Simulation summary

With MACE-MPA-0 (machine-learned potential), we obtain for the (010) surface of Al4PAsSb2 (space group Cm) (6.2 Å film) a surface energy of 0.54 J/m². Calculations on the point defect V_Cu^{0} in tetragonal Pd2CuSn (space group P4/mmm, No. 123) (vs. pure elements, 32 atoms/cell) with GGA-PBEsol yield a formation energy of 0.45 eV.